SrPd<sub>4</sub>In<sub>2</sub> (I4/mcm) / DFT (r2SCAN) / interband ε2 (0.5 eV): 52 / interband ε2 (0.75 eV): 28 / interband ε2 (1 eV): 24 / interband ε2 (1.25 eV): 21 / interband ε2 (1.5 eV): 16 / interband ε2 (2 eV): 13
CH<sub>4</sub>O<sub>7</sub>P<sub>2</sub>Pu (P-1) / r2SCAN+rVV10 / hole mass (at 11° from c): 9.2 m_e / hole mass (at 37° from the normal to the bc plane): 18 m_e
Ge7Si9 (P1) / DFT (r2SCAN) / electron density of states mass: 0.92 m_e / effective density of conduction states at 300 K: 2.2e+19 per cm³ / distance to the next conduction band: 0.04 eV / hole mass: 0.29 m_e / hole density of states mass: 0.84 m_e / effective density of valence states at 300 K: 1.9e+19 per cm³
KYGeCl<sub>6</sub> (P-31c) / hybrid DFT (HSE06) / calculated band gap: 5.2 eV
CaY<sub>4</sub>Se<sub>5</sub> (I4/m) / DFT (r2SCAN) / states at the Fermi level: 0.44 per eV per atom
PtSnTe<sub>4</sub> (P2/m), 119Sn nuclear gamma resonance (NGR) spectrum / r2SCAN+rVV10 / isomer shift against CaSnO3 or SnO2 (Sn): 2.02 mm/s / quadrupole splitting (Sn): 0.48 mm/s / field gradient Vzz (Sn): -5.38 ×10²¹ V/m² / field gradient's asymmetry (Sn): 0.66
Mg<sub>30</sub>AlVO<sub>32</sub> (P4/mmm) / r2SCAN+U / mean Bader basin volume (Mg): 4.5 Å³ / mean Bader basin volume (Al): 3.4 Å³ / mean Bader basin volume (V): 9.6 Å³ / mean Bader basin volume (O): 14.2 Å³
Y<sub>3</sub>Ir<sub>2</sub> (P-3m1) / DFT (r2SCAN) / states at the Fermi level: 0.54 per eV per atom
YRh2Si (Cmcm) / DFT (r2SCAN) / bulk modulus: 157 GPa
FrCuFeF<sub>6</sub> (P1) / hybrid DFT (HSE06) / calculated band gap: 3.9 eV
CrCo<sub>14</sub>Ni (P4/mmm) / DFT (r2SCAN) / quadrupole coupling size (Ni): 3.44 MHz / highest NQR line (Ni): 1.72 MHz
C<sub>15</sub>H<sub>20</sub>O<sub>3</sub> (P2<sub>1</sub>) / r2SCAN+rVV10 / electrons per atom (filled shells, C 2p): 2.8 / band centre from the valence band top (filled shells, C 2p): -5.47 eV / electrons per atom (filled shells, H 1s): 0.7 / band centre from the valence band top (filled shells, H 1s): -5.54 eV / electrons per atom (filled shells, O 2p): 4.3 / band centre from the valence band top (filled shells, O 2p): -4.96 eV
CoCrO<sub>4</sub> (I4<sub>1</sub>md) / r2SCAN+U / quadrupole coupling size (Cr): 21.3 MHz / highest NQR line (Cr): 11.1 MHz
CoNi (P4/nmm) / DFT (r2SCAN) / colour CIELAB (L*): 84 / colour CIELAB (a*): 1 / colour CIELAB (b*): -1 / colour CIELAB (C*): 1
AgCu5S4 (Pmmn) / DFT (r2SCAN) / nearest neighbours (Cu–S): 2.17 Å / nearest neighbours (Ag–S): 2.54 Å
C<sub>34</sub>H<sub>22</sub>S<sub>4</sub> (C2/m) / r2SCAN+rVV10 / mean Bader charge (C): -0.06 e / mean Bader charge (H): 0.06 e / mean Bader charge (S): 0.21 e
Ca<sub>2</sub>LuSbO<sub>6</sub> (C2/m) / DFT (r2SCAN) / mean electron effective mass: 0.44 m_e
Cu<sub>2</sub>ZnZrS<sub>4</sub> (I-42m) / r2SCAN shifted to the HSE06 gap / calculated onset above band gap: 0.28 eV / onset of direct absorption at 10 per μm: 2.87 eV / direct absorption at 589 nm: 0.00 per μm / efficiency of an ideal solar cell 0.5 μm thick by direct absorption: 13.7 %
Cs<sub>2</sub>KLaBr<sub>6</sub> (P2<sub>1</sub>/c) / r2SCAN+rVV10 shifted to the HSE06 gap / onset of direct absorption at 1 per μm: 5.91 eV / calculated onset above band gap: 0.08 eV / onset of direct absorption at 10 per μm: 5.96 eV / direct absorption at 589 nm: 0.00 per μm / efficiency of an ideal solar cell 0.5 μm thick by direct absorption: 0.0 %
NaRuO4 (I41/a) / DFT (r2SCAN) / calculated band gap: 0.1 eV
KGa(CO<sub>3</sub>)<sub>2</sub> (R-3) / r2SCAN shifted to the HSE06 gap / refractive index at 589 nm (across c): 1.69 / refractive index at 589 nm (along c): 1.51
Lu2CI2 (P-3m1) / r2SCAN+rVV10 / hole mass (in the ab plane): 0.45 m_e / hole mass (along c): 3.2 m_e
Y4Cu3Sb8 (I-42m) / DFT (r2SCAN) / formation energy: -0.7 eV/atom
Ca2InTaO6 (C2/m) / r2SCAN shifted to the HSE06 gap / refractive index at long wavelengths: 1.97 / electronic permittivity: 3.89 / refractive index at 589 nm: 2.01 / birefringence at long wavelengths: 0.027 / birefringence at 589 nm: 0.029 / Abbe number: 37
FeRhIrPd (P4mm) / DFT (r2SCAN) / sizes of spin moments (with spin-orbit coupling, Fe): 3.22 μB / sizes of spin moments (with spin-orbit coupling, Rh): 0.45 μB
C16H24CaN6O10S4 (P-1) / r2SCAN+rVV10 / formation energy: -0.5 eV/atom
CsLaCd2Cl8 (P-1) / r2SCAN+rVV10 / quadrupole coupling size (La): 39.8 MHz / highest NQR line (La): 8.25 MHz / field gradient Vzz (Cd): 5.56 ×10²¹ V/m² / field gradient's asymmetry (Cd): 0.72
CaMg<sub>6</sub>MnO<sub>8</sub> (P4/mmm) / r2SCAN+U / volume: 10 Å³/atom
In<sub>4</sub>Br<sub>7</sub> (C2/c) / r2SCAN with spin–orbit coupling / valence spin splitting: 0.00 meV / valence spin splitting coefficient α: 0.00 eV Å / conduction spin splitting: 0.00 meV / conduction spin splitting coefficient α: 0.00 eV Å
Mg4GaAl (Amm2) / DFT (r2SCAN) (remark: metallic, and in good metals electrons carry most of the heat) / bulk over shear modulus: 1.89 / longitudinal sound speed: 5.60 km/s / transverse sound speed: 3.12 km/s / mean sound speed: 3.47 km/s / Debye temperature: 381 K / minimum lattice thermal conductivity: 0.90 W/(m K)
Ce2Si7 (Cmmm) / DFT (r2SCAN) / formation energy: -0.3 eV/atom
YMnNiGe<sub>2</sub> (I-4m2) / DFT (r2SCAN) / elastic constant (C11): 190 GPa / elastic constant (C12): 60.2 GPa / elastic constant (C13): 79.2 GPa / elastic constant (C33): 183 GPa / elastic constant (C44): 58.9 GPa / elastic constant (C66): 52.7 GPa